First-principles data

Compound & Space group & Case & Method & Remark & Result \\
\hline
orthorhombic Nb$_2$RhAu$_2$ & #71 & neutral V$_\text{Rh}$, supercell of 35 atoms & HSE06 & - & near-Fermi-level density of states (DOS, window half-width ≈ 0.4 eV) 0.618 states/eV per atom \\
MgAg2MnO4 & P2/m & neutral Mn vacancy, 32-atom cell, from the pure elements & r2SCAN & - & formation energy 9.91 eV \\
InGaAsSb & P3m1 & Zn substituting for Ga, 1 in 9 & SevenNet-l3i5 (machine-learned potential) & - & substitutional energy 0.01 eV \\
(110) tetragonal Zr$_4$CrZn$_3$ surface & #123 & film thickness 6.9 Å & HISS & doubtful & magnetization M 0.05 Bohr magnetons per atom \\
HfSn$_2$S$_3$Se$_3$ & - & neutral Sn$_\text{S}$ (next to 3 Sn) in a sheet, supercell of 27 atoms & PBEsol & - & computed gap between the highest occupied and lowest unoccupied levels 0.195 eV; computed maximum gap around the Fermi energy 0.220 eV \\
cubic yttrium sesquioxide & #206 & vanadium atom occupying an Y lattice site (site 1 of 2), substitution level 1/16 & PBEsol+DMFT & - & largest screened d-shell local moment in the paramagnetic phase 1.969 Bohr magnetons; largest instantaneous d-electron local moment 2.142 Bohr magnetons \\
rhombohedral Ba$_3$W$_2$O$_9$ & #167 & Sb$_\text{W}$, substitution level 1/4 & HSE06 & - & substitutional energy 6.39 eV \\
tetragonal IrNiSi & #129 & - & PET-OMat-S (machine-learned potential) & - & V/N 12.6 Å³/atom \\